Simulation summary

Compound & Case & Functional & Remark & Result \\
\hline
gas-phase abstraction Ru(PhEt)(chd) + H → Ru(cyclo[C(CHCH3)CHCHCHCHCH])(chd) + H2 & PhEt: ethylbenzene, chd: 1,3-cyclohexadiene & transition-state theory with Eckart tunneling on ωB97M-V//ωB97X-D3(BJ) & not checked against measurements & log10 of the ratio of reaction rate to collision rate at 100 °C in the high-pressure limit -6.0; log10 of the ratio of reaction rate to collision rate at 200 °C in the high-pressure limit -5.3; log10 of the ratio of reaction rate to collision rate at 300 °C in the high-pressure limit -4.8; log10 of the ratio of reaction rate to collision rate at 400 °C in the high-pressure limit -4.4 \\
gas-phase reaction HfI4 + HOSiH2OSiH2OH → Hf(OSiH2OSiH2OH)I3 + HI & path: proton relay through the neighboring OH; second reactant: a molecular model of a pair of neighbouring silanols; surface modeled: silica & transition-state theory with Eckart tunneling on ωB97M-V//ωB97X-D3(BJ) & not checked against measurements; the direct proton transfer may be lower; overstated, as the saddle lies below the reactants & log10 of the ratio of reaction rate to collision rate at 100 °C in the high-pressure limit -2.9; log10 of the ratio of reaction rate to collision rate at 200 °C in the high-pressure limit -3.8; log10 of the ratio of reaction rate to collision rate at 300 °C in the high-pressure limit -4.3; log10 of the ratio of reaction rate to collision rate at 400 °C in the high-pressure limit -4.7 \\
gas-phase silyl group transfer between MoOCl$_{3}$ and SiHCl$_{3}$ producing MoO(SiCl$_{3}$)Cl$_{2}$ and HCl & - & transition-state theory with Eckart tunneling on ωB97M-V//ωB97X-D3(BJ) & not checked against measurements & log10 of the ratio of reaction rate to collision rate at 100 °C in the high-pressure limit -23.6; log10 of the ratio of reaction rate to collision rate at 200 °C in the high-pressure limit -19.8; log10 of the ratio of reaction rate to collision rate at 300 °C in the high-pressure limit -17.4; log10 of the ratio of reaction rate to collision rate at 400 °C in the high-pressure limit -15.6 \\
MoCl$_{5}$ + SiH(CH$_{3}$)$_{3}$ → MoHCl$_{4}$ + SiCl(CH$_{3}$)$_{3}$ (gas-phase ligand exchange) & - & transition-state theory with Eckart tunneling on ωB97M-V//ωB97X-D3(BJ) & not checked against measurements & log10 of the ratio of reaction rate to collision rate at 100 °C in the high-pressure limit -7.7; log10 of the ratio of reaction rate to collision rate at 200 °C in the high-pressure limit -7.3; log10 of the ratio of reaction rate to collision rate at 300 °C in the high-pressure limit -7.0; log10 of the ratio of reaction rate to collision rate at 400 °C in the high-pressure limit -6.8 \\
gas-phase reaction C6H5NH2 + SiH(OSiH3)3 → H2 + Si(OSiH3)3(NHC6H5) & second reactant: a molecular model of a hydride; surface modeled: silica & transition-state theory with Eckart tunneling on ωB97M-V//ωB97X-D3(BJ) & not checked against measurements & log10 of the ratio of reaction rate to collision rate at 100 °C in the high-pressure limit -27.3; log10 of the ratio of reaction rate to collision rate at 200 °C in the high-pressure limit -23.2; log10 of the ratio of reaction rate to collision rate at 300 °C in the high-pressure limit -20.4; log10 of the ratio of reaction rate to collision rate at 400 °C in the high-pressure limit -18.5 \\
gas-phase silyl group transfer between NbCl$_{5}$ and SiHCl$_{3}$ producing Nb(SiCl$_{3}$)Cl$_{4}$ and HCl & - & transition-state theory with Eckart tunneling on ωB97M-V//ωB97X-D3(BJ) & not checked against measurements & log10 of the ratio of reaction rate to collision rate at 100 °C in the high-pressure limit -24.6; log10 of the ratio of reaction rate to collision rate at 200 °C in the high-pressure limit -20.6; log10 of the ratio of reaction rate to collision rate at 300 °C in the high-pressure limit -18.0; log10 of the ratio of reaction rate to collision rate at 400 °C in the high-pressure limit -16.1 \\
amorphous Si3N4 with 4.3 NH2 and 4.3 NH per nm² & reaction N-H* + GeCl4 → N-GeCl3* + HCl, 1.16 nm² cell, gas at 10 Pa & transition-state theory on ωB97M-V//r2SCAN+rVV10 & r2SCAN+rVV10 missed its lab check on sticking probabilities; its edge-sharing tetrahedra may be unusually reactive; one patch of a glass that a learned potential made; the slab has a lower form & log10 of the fraction of impinging molecules that react at 250 °C -3.1 \\
amorphous InGaZnO$_{4}$ with 6.9 OH/nm² & reaction O-H* + Ru(EtCp)2 → O-Ru(EtCp)* + EtCpH (Ru(EtCp)2 = bis(ethylcyclopentadienyl)ruthenium) at a full inhibitor layer of (dimethylamino)trimethylsilane (bound by SiMe3(NMe2) + H* → SiC3H9* + C2H7N; 3.4 per nm²), 1.16 nm² periodic slab, gas held at 10 Pa & transition-state theory on rev-vdW-DF2//r2SCAN+rVV10 & not checked against measurements; from a constrained structure, not a true saddle; one patch of a glass that a learned potential made; the slab has a lower form; with estimated vibrations & log10 of the fraction of impinging molecules that react at 250 °C -49.8 \\
gas-phase reaction H2O + cyclo[CH2SiH2CH2SiH2] → CH3SiH2CH2SiH2OH & second reactant: a molecular model of a carbosilane ring of two Si; surface modeled: a low-k organosilicate & transition-state theory with Eckart tunneling on ωB97M-V//ωB97X-D3(BJ) & not checked against measurements & log10 of the ratio of reaction rate to collision rate at 100 °C in the high-pressure limit -22.1; log10 of the ratio of reaction rate to collision rate at 200 °C in the high-pressure limit -18.3; log10 of the ratio of reaction rate to collision rate at 300 °C in the high-pressure limit -15.9; log10 of the ratio of reaction rate to collision rate at 400 °C in the high-pressure limit -14.1 \\
gas-phase reaction between MoO$_{2}$Cl$_{2}$ and CH$_{3}$OH yielding the addition product MoO(CH$_{3}$O)(OH)Cl$_{2}$ & - & transition-state theory with Eckart tunneling on ωB97M-V//ωB97X-D3(BJ) & not checked against measurements; may be far slower at low pressure & log10 of the ratio of reaction rate to collision rate at 100 °C in the high-pressure limit -14.4; log10 of the ratio of reaction rate to collision rate at 200 °C in the high-pressure limit -12.6; log10 of the ratio of reaction rate to collision rate at 300 °C in the high-pressure limit -11.4; log10 of the ratio of reaction rate to collision rate at 400 °C in the high-pressure limit -10.5 \\
gas-phase reaction Ru(EtCp)2 + SiH(NH2)3 → RuH(EtCp) + Si(NH2)3(cyclo[C(CH2CH3)CHCHCHCH]) & second reactant: a molecular model of a hydride on nitride; surface modeled: silicon nitride & transition-state theory with Eckart tunneling on ωB97M-V//ωB97X-D3(BJ) & not checked against measurements; in ωB97M-V at 300 °C it's limited by the products' separation, so only an upper bound; another of the model's groups binds in the highest saddle, which may lie too low & log10 of the ratio of reaction rate to collision rate at 100 °C in the high-pressure limit -47.2; log10 of the ratio of reaction rate to collision rate at 200 °C in the high-pressure limit -36.7; log10 of the ratio of reaction rate to collision rate at 300 °C in the high-pressure limit -29.9; log10 of the ratio of reaction rate to collision rate at 400 °C in the high-pressure limit -25.2 \\
the gas-phase reaction MoOF4 + SiH(OSiH3)3 → MoO(Si(OSiH3)3)F3 + HF & second reactant: a molecular model of a hydride; surface modeled: silica & transition-state theory with Eckart tunneling on ωB97M-V//ωB97X-D3(BJ) & not checked against measurements; another of the model's groups binds in the highest saddle, which may lie too low & log10 of the ratio of reaction rate to collision rate at 100 °C in the high-pressure limit -28.9; log10 of the ratio of reaction rate to collision rate at 200 °C in the high-pressure limit -24.1; log10 of the ratio of reaction rate to collision rate at 300 °C in the high-pressure limit -20.9; log10 of the ratio of reaction rate to collision rate at 400 °C in the high-pressure limit -18.6 \\